Calculated properties

formula & space group & functional & remark & energy of mixing ΔE$_{mix}$ (reference states: Y$_{5}$ScN$_{6}$ and Ga$_{5}$ScN$_{6}$, both in space group C2/m) [meV atom⁻¹] \\
\hline
monoclinic yttrium gallium scandium nitride (YGa$_{4}$ScN$_{6}$) & C2/m, no. 12 & PBEsol & doubtful: the cell and its end members may not have kept one structure & 61.05 \\
Y4GaScN6 & C2/m & AM05 & doubtful: it includes the strain energy of another functional's geometry & 77.68 \\